{"formula": "Mn5Rh6Si", "sg": "Immm, #71", "xc": "r2SCAN meta-GGA", "heat of formation [eV per atom]": -0.6}
{"formula": "La6SbO12", "sg": "R-3", "xc": "r2SCAN meta-GGA", "worst-axis resistivity scaling figure of merit ρ0 × λ [×10⁻¹⁶ Ω m²]": 127, "current spin polarisation P [%]": -99}
{"formula": "Zr2CS", "sg": "R3m, #160", "xc": "r2SCAN meta-GGA", "avg. Bader vol. (Zr) [Å3]": 13.0, "avg. Bader vol. (C) [Å3]": 14.8, "avg. Bader vol. (S) [Å3]": 21.1}
{"formula": "PdCu2Au", "sg": "I4/mmm", "xc": "r2SCAN meta-GGA", "ε2^inter(0.5 eV)": 8.6, "ε2^inter(0.75 eV)": 6.8, "ε2^inter(1 eV)": 15, "ε2^inter(1.25 eV)": 24, "ε2^inter(1.5 eV)": 26, "ε2^inter(2 eV)": 15}
{"formula": "V6SnSb", "sg": "Pm-3, #200", "xc": "r2SCAN meta-GGA", "heat of formation [eV per atom]": -0.2}
{"formula": "C18H12CrF6", "sg": "P-1, #2", "xc": "r²SCAN+rVV10", "compression modulus [GPa]": 12}
{"formula": "TlMgCl3", "sg": "Pnma, #62", "xc": "r²SCAN+rVV10", "mean net atomic charge of Tl from Bader analysis [e]": 0.76, "mean net atomic charge of Mg from Bader analysis [e]": 1.74, "mean net atomic charge of Cl from Bader analysis [e]": -0.83}
{"formula": "Co2Rh3Ir4", "sg": "C2/m, #12", "xc": "r2SCAN meta-GGA", "computed Eg^SOC [eV]": 0.00}